- half-Heusler ScNiSb [F-43m], (110) surface, 10.7 Å film: HSE EA 3.7 eV
- Mo2SSeTe2 [C2/m], sheet, 2 layers: LDA EA 3.7 eV